DFT results

Within PET-OMat-S+D3(BJ) (machine-learned potential), zinc metatitanate (Pna2_1, #33) (+1.5% (001) biaxial strain) is found to have a lowest zone-centre optic mode frequency (negative when imaginary) of 60.31 1/cm.
Within PET-OMAD-S (machine-learned potential), TiS (P-6m2) is found to have a lowest zone-centre optic mode frequency (negative when imaginary) of 360.7 1/cm.
Within PBE, SrCa (P4/mmm) is found to have a lowest zone-centre optic mode frequency (negative when imaginary) of 107.6 1/cm.
Within MACE-MPA-0 (machine-learned potential), TlGaPAs (Pmm2, #25) (+0.75% (001) biaxial strain) is found to have a lowest zone-centre optic mode frequency (negative when imaginary) of 48.66 1/cm.
Within rev-vdW-DF2, SnGeO2 (P4/nmm, #129) is found to have a lowest zone-centre optic mode frequency (negative when imaginary) of 31.59 1/cm.
In3AlP3Sb (Amm2) was studied in LDA, where its lowest zone-centre optic mode frequency (negative when imaginary) equals 47.29 1/cm.
Within revPBE+SOC, a two-dimensional structure of molybdenum(IV) selenide is found to have a lowest zone-centre optic mode frequency (negative when imaginary) of 160.0 1/cm.
MoTiN2 (P4/mmm, #123) was studied in PET-OMat-S (machine-learned potential), where its lowest zone-centre optic mode frequency (negative when imaginary) equals -287.2 1/cm.
Within PBE, Al3P2As (Imm2, #44) is found to have a lowest zone-centre optic mode frequency (negative when imaginary) of 111.0 1/cm.
wurtzite InN (P63mc) was studied in PET-OMat-S+D3(BJ) (machine-learned potential), where its lowest zone-centre optic mode frequency (negative when imaginary) equals 90.72 1/cm.
SnGeSi2O8 (Pm, #6) was studied in rigid-ion Morse (force field), where its lowest zone-centre optic mode frequency (negative when imaginary) equals -99.75 1/cm.
Within PET-OMat-S (machine-learned potential), Al2AsSb (P3m1, #156) (uniaxial [1-100] strain of +4.5%) is found to have a lowest zone-centre optic mode frequency (negative when imaginary) of 56.42 1/cm.
diplatinum silicide (I4/mmm, #139) (+2.4% biaxial strain parallel to (110), zero out-of-plane strain) was studied in PET-MAD-S 1.6 (machine-learned potential) (remark: doubtful), where its lowest zone-centre optic mode frequency (negative when imaginary) equals 129.6 1/cm.
Within r2SCAN+rVV10, TeSe (P3221) is found to have a lowest zone-centre optic mode frequency (negative when imaginary) of 44.91 1/cm.
Within PBEsol, pyrite platinum diphosphide (+1.5% (001) biaxial strain) is found to have a lowest zone-centre optic mode frequency (negative when imaginary) of 122.3 1/cm, an orientationally averaged electronic relative permittivity εr,∞ of 19.51 and a directionally averaged long-wavelength refractive index of 4.417.
barium monosilicide (Cmcm, #63) was studied in PBE, where its lowest zone-centre optic mode frequency (negative when imaginary) equals 73.75 1/cm.
Within PBEsol, lanthanum yttriate (P3m1, #156) (at 7.5 gigapascals) is found to have a lowest zone-centre optic mode frequency (negative when imaginary) of 130.7 1/cm and an orientationally averaged electronic relative permittivity εr,∞ of 4.784.
Within LDA, CdZnO2 (P-4m2) (-1.2% biaxial strain in the (001) plane) is found to have a lowest zone-centre optic mode frequency (negative when imaginary) of 87.55 1/cm.
NbC (P63/mmc) (on the lattice of NbN) was studied in PET-MAD-S 1.6 (machine-learned potential), where its lowest zone-centre optic mode frequency (negative when imaginary) equals 193.2 1/cm.
ZrPCl (P3m1) (-2.4% biaxial strain in the (0001) plane) was studied in LDA, where its lowest zone-centre optic mode frequency (negative when imaginary) equals 146.8 1/cm.
InBN2 (I-42d, #122) was studied in PET-OMAD-S (machine-learned potential), where its lowest zone-centre optic mode frequency (negative when imaginary) equals 155.7 1/cm.
alpha-tin(II) oxide (P4/nmm, #129) (-2.25% (001) biaxial strain) was studied in PBE+rVV10L, where its lowest zone-centre optic mode frequency (negative when imaginary) equals 113.9 1/cm.
GaAlNSb (Pmm2, #25) was studied in PBEsol, where its lowest zone-centre optic mode frequency (negative when imaginary) equals 99.10 1/cm.
CaZnO2 (P-4m2, #115) (+0.75% (001) biaxial strain) was studied in MACE-MPA-0+D3(BJ) (machine-learned potential), where its lowest zone-centre optic mode frequency (negative when imaginary) equals 166.0 1/cm.